NiAs-type MgSe
functional: r2SCAN meta-GGA
r2SCAN electronic dielectric constant: 5.85
experiment: MgSe (rock-salt, Fm-3m): electronic permittivity 5.95

Al3 Mn2 Ni4 (space group I4/mmm)
functional: r2SCAN meta-GGA
ΔHf: -0.5 eV/atom

BaS2 (space group I4/mcm)
functional: HSEsol
net spin moment: 0.0 Bohr magnetons per atom

Cu1 Fe2 O4 (space group P1̄)
functional: r²SCAN+U
shear modulus of elasticity: 49 GPa
E-modulus: 133 GPa
experiment: Cu1 Fe2 O4 (phase not stated): Young's modulus 150 GPa (298 K, approximate)

Li1 Te2 V1 (space group C2/m), double counting: fixed, bands: pbesol, kelvin: 600
functional: PBEsol+DMFT at 600 K with a fixed double counting, paramagnetic
paramagnetic DMFT band gap: 0.0 eV
maximum single-axis long-lived local moment of the paramagnetic phase from DMFT: 2.38 μB
max. local √⟨m_z²⟩ (DMFT): 2.74 μB

Li7 Mn9 O32 Rh7 (space group R3m)
functional: HSE06 hybrid DFT
computed VBM–CBM gap: 2.4 eV

Bi1 In2 Na1 (space group I4/mmm)
functional: r²SCAN+rVV10
shear modulus of elasticity: 12 GPa
E-modulus: 33 GPa

ThN (space group P-6m2)
functional: r2SCAN meta-GGA
highest magnetic moment on any atom: 0.12 μB
μ_0M_s: 0.13 T
spin polarization ratio at the Fermi energy (absolute value): 12 %
ferromagnetic stabilization energy relative to the lowest competing magnetic order: 7 meV per magnetic atom

Mn2CrOsO6 (space group R3)
functional: r²SCAN+U
theoretical density: 7.00 g/cc
energy above the convex hull of competing phases: 67 meV per atom

Pb2HgF6 (space group Cmce), (021) surface
functional: r2SCAN meta-GGA
E_surf: 0.3 J/m²

Mo2N (space group Fd-3m), (110) surface
functional: r2SCAN meta-GGA
E_vac − EF: 4.4 eV
experiment: Mo2N (phase not stated): work function 5.33 eV

Bi1 Li1 Mg3 Te2 (space group Pmn2₁)
functional: r²SCAN+rVV10
compression modulus: 37 GPa